formula  system  functional  remark  result
clean (101) face of TiO<sub>2</sub> in the anatase structure  surface Ti atom (bonded to 5 O, and to O of the adsorbate; 0.9 Å below the adsorbate-free surface's top heavy atom; one of 2 alike) beside intact adsorbed acetylacetone (enol), at a coverage of 0.86/nm²  r2SCAN on r2SCAN+rVV10 geometries  less sure, as electrons probably drifted into a level that the hole pulls down  Bader charge on Ti in the core-hole state, including the charge of the hole 2.07 e
bare, unpassivated (001) surface of the C54 polymorph of TiSi<sub>2</sub>  Ti atom (bonded to 4 Br, and to 2 Si and 2 Ti of the surface) of intact adsorbed TiBr4, at a coverage of 0.64/nm²  r2SCAN on r2SCAN+rVV10 geometries  the thin slab distorts; the surface is metastable, as it has a lower form; partly dissociated, with a bond stretched by over 18%  ground-state partial charge on Ti from Bader analysis 1.38 e; Bader charge on Ti in the core-hole state, including the charge of the hole 1.01 e; adsorbate's uptake of Bader electrons in response to core ionisation (overstates the charge transfer) 1.26